{"formula": "perovskite-phase BaZrO3 with 2 gadolinium substituted for barium and 1 barium vacancy for every 8 formula units", "case": "lowest-energy supercell configuration found, free of stress, orthorhombic Pmm2, pseudocubic cell edges a ≤ b ≤ c", "xc": "PBEsol on r2SCAN+rVV10 geometries", "remark": "not checked against measurements", "site-averaged aa component of the Zr Born effective charge tensor [e]": 5.76, "mean Born effective charge Z*bb of Zr [e]": 5.98, "mean Born effective charge Z*cc of Zr [e]": 5.88, "site-averaged aa component of the O Born effective charge tensor [e]": -2.78, "mean Born effective charge Z*bb of O [e]": -2.89, "mean Born effective charge Z*cc of O [e]": -2.86}
{"formula": "perovskite BaZrO3:La,N (1 La_Ba + 1 N_O per 8 f.u.)", "case": "most favorable arrangement found, cell and ions relaxed, space group C2, referred to pseudo-cubic axes a ≤ b ≤ c", "xc": "PBEsol on r2SCAN+rVV10 geometries", "remark": "not checked against measurements", "site-averaged aa component of the Zr Born effective charge tensor [e]": 5.99, "mean Born effective charge Z*bb of Zr [e]": 5.99, "mean Born effective charge Z*cc of Zr [e]": 6.18, "site-averaged aa component of the O Born effective charge tensor [e]": -2.97, "mean Born effective charge Z*bb of O [e]": -2.97, "mean Born effective charge Z*cc of O [e]": -2.92}